Calculated properties

r2SCAN meta-GGA run on K₂TeBr₄I₂ (C2/m, #12) finished: static dielectric constant = 8.4
PET-MAD-S 1.6 (machine-learned potential) run on CaHe₂HfF₆ (Fm-3m, #225) finished: bulk modulus = 55 GPa
DFT-LDA run on CdI2-type VI2 (P-3m1), -1.5% uniaxial strain along [1-100] finished: magnetic moment = 1.00 μB per atom
DFT-LDA run on ZrTiLiIn (P4mm, #99) finished: theoretical band gap = 0.00 eV
r2SCAN meta-GGA run on Sn₃ZnSe₄ (Amm2, #38) finished: volume = 26.9 Å³ per atom
PET-OMAD-S (machine-learned potential) run on Hf₂Zr₃NbN₆ (P-6m2, #187) finished: elastic constant C44 = 132.5 GPa, Poisson's ratio (Hill average) = 0.255, longitudinal speed of sound in a polycrystal = 6.668 km/s, transverse speed of sound in a polycrystal = 3.824 km/s, elastic Debye temperature = 562.3 K
r2SCAN meta-GGA run on HfPdAgCd (F-43m, #216) (remark: without LO-TO splitting) finished: highest zone-center phonon = 151 cm⁻¹
DFT (PBEsol) run on CdZnS₂ (Pmn2₁, #31) (remark: without LO-TO splitting) finished: highest zone-center phonon = 320 cm⁻¹
MS2 run on ScIn₂N₃ (P-3m1, #164), -1.5% biaxial strain in the (0001) plane finished: energy relative to the unstrained cell = 7.862 meV/atom, mean in-plane stress, positive in tension = -6.382 GPa
PET-OMAD-S (machine-learned potential) run on ZnBAlS₄ (I-4, #82) finished: elastic constant C44 = 48.71 GPa, Poisson's ratio (Hill average) = 0.290, longitudinal speed of sound in a polycrystal = 5.934 km/s, transverse speed of sound in a polycrystal = 3.229 km/s, elastic Debye temperature = 406.4 K
HSE06 hybrid DFT run on SrIn2I4 (C2/m), -2.4% biaxial strain in the (010) plane finished: theoretical smallest direct gap = 2.922 eV
r2SCAN meta-GGA run on ScAlN2 (P3m1), -2.4% biaxial strain in the (0001) plane finished: energy relative to the unstrained cell = 13.05 meV/atom, mean in-plane stress, positive in tension = -7.181 GPa